| compound | system | functional | remark | result |
|---|---|---|---|---|
| uncovered (111) face of aluminum | surface Al atom (bonded to 6 Al, and to N of the adsorbate; 0.7 Å above the adsorbate-free surface's top heavy atom) beside intact adsorbed SiMe3(NMe2), adsorbate coverage of 0.91 per nm² | r2SCAN+rVV10 | - | shortest bond length Al-Al 2.87 Å; longest bond length Al-Al 2.92 Å; bond length Al-N (to the adsorbate) 2.22 Å |
| one Ar atom on free-standing pristine monolayer InSe | in its well within the opening | HSE06-D3(BJ) on r2SCAN+rVV10 geometries | - | theoretical gap between the filled and empty levels at Γ (in a periodic sheet of 64 atoms) 2.34 eV |
| gas-phase HI activation by RhCl(PF₃)₂ through oxidative addition to yield RhHClI(PF₃)₂ | - | ωB97M-V//ωB97X-D3(BJ) | this method missed its lab check on transition metals' reaction enthalpies | reaction enthalpy at 298 K -90.2 kJ/mol; Gibbs energy of reaction at 100 °C and 1 bar -33.7 kJ/mol; Gibbs energy of reaction at 200 °C and 1 bar -18.3 kJ/mol; Gibbs energy of reaction at 300 °C and 1 bar -3.0 kJ/mol; Gibbs energy of reaction at 400 °C and 1 bar 12.2 kJ/mol |
| amorphous multicomponent oxide with In, Ga and Zn cations in a mole ratio of 2:1:2 | O atom (bonded to 2 In, 1 Ga and 1 Zn; to 3 In and 1 Zn without the defect; 2.96 Å from the defect) at interstitial H (charge -1; as a hydroxyl; nearest metals Zn at 2.4 Å, Ga at 2.5 Å, Ga at 2.6 Å, In at 2.8 Å and Ga at 2.8 Å) | DFT (r2SCAN) | not checked against measurements; a learned potential made the glass; the structure isn't a minimum in HSE06; it may ionize in a larger cell; metals trap two of the electrons, and in HSE06 such forms are almost never as stable as charge +1; includes a lasting rearrangement of the glass; without the cell's charged background, about 0.2 eV higher per unit of positive charge; with the core hole its sign may differ | initial-state O 1s binding-energy shift (relative to its element's mean in the defect-free film) -0.31 eV; initial-state O 1s binding-energy shift (relative to the same atom without the defect) 0.01 eV |